Simulation summary

TASK gives interstitial H near the interface of Si3N4 on Si(111) (0.8 Å into the amorphous Si3N4 from interface 2, bonded to 1 N at charge +1, bonded to 1 Si at charge -1) (remark: one site in one model; shallow levels aren't counted; the H stays a proton, with its electrons on the stack's own atoms) a thermodynamically stable charge state with the Fermi level at the Si valence band maximum of 1 e and a charge state of lowest formation energy at the Si conduction band minimum of -1 e. TASK gives a Si-site vacancy close to the interface of a HfO2/SiO2 bilayer on Si(110) (2.7 Å into the Si from interface 4, the lower (110) face of Si against SiO2, at a site bonded to 4 Si) (remark: one site in one model; shallow levels aren't counted; a nearby site is lower; a lower state of another sort isn't counted) a thermodynamically stable charge state with the Fermi level at the Si valence band maximum of 0.00 e and a charge state of lowest formation energy at the Si conduction band minimum of -1 e. TASK gives H_i near the interfaces of the Hf0.5Zr0.5O2/SiO2/Si(001) stack (2.3 Å into the amorphous Hf0.5Zr0.5O2 from interface 2, the first interface of SiO2 with Hf0.5Zr0.5O2, bonded to 1 O at charge +1, bonded to 2 Hf at charge -1) (remark: one site in one model; shallow levels aren't counted; includes a wider rearrangement of the stack) a thermodynamically stable charge state with the Fermi level at the Si valence band maximum of 1 e and a charge state of lowest formation energy at the Si conduction band minimum of -1 e. HISS predicts that a missing Si atom close to the Si2N2O/Si(001) heterointerface (5.2 Å into the Si from interface 1, at a site bonded to 4 Si) (remark: one site in one model; shallow levels aren't counted; a nearby site is lower; a lower state of another sort isn't counted) has a thermodynamically stable charge state with the Fermi level at the Si valence band maximum of 1 e and a charge state of lowest formation energy at the Si conduction band minimum of -1 e. DFT-r2SCAN gives N substituting for Si near the interface between SiO2 and Si(001) (8.9 Å into the Si from interface 1, at a site bonded to 4 Si) (remark: one site in one model; shallow levels aren't counted) a thermodynamically stable charge state with the Fermi level at the Si valence band maximum of 1 e and a charge state of lowest formation energy at the Si conduction band minimum of -1 e. DFT-r2SCAN gives a Si vacancy containing 3 H atoms close to the interface between Si4O5N2 and the underlying Si(001) (1.0 Å into the Si from interface 1) (remark: one site in one model; shallow levels aren't counted) a thermodynamically stable charge state with the Fermi level at the Si valence band maximum of 1 e and a charge state of lowest formation energy at the Si conduction band minimum of 0.00 e. TASK gives the oxygen vacancy with added sulfur near the interface between HfO2 and (001) silicon (0.3 Å into the amorphous HfO2 from interface 1, the upper (001) face of Si against HfO2) (remark: one site in one model; shallow levels aren't counted; includes a wider rearrangement of the stack) a thermodynamically stable charge state with the Fermi level at the Si valence band maximum of 2 e and a charge state of lowest formation energy at the Si conduction band minimum of 0.00 e. HISS gives an O vacancy with 2 N in place of 2 O beside it near the interface of Al2O3 on Si(001) (0.2 Å into the amorphous Al2O3 from interface 1, the upper (001) face of Si against Al2O3) (remark: one site in one model; shallow levels aren't counted; includes a wider rearrangement of the stack; its rebonding leaves an atom further out short of a bond) a thermodynamically stable charge state with the Fermi level at the Si valence band maximum of 2 e and a charge state of lowest formation energy at the Si conduction band minimum of -2 e.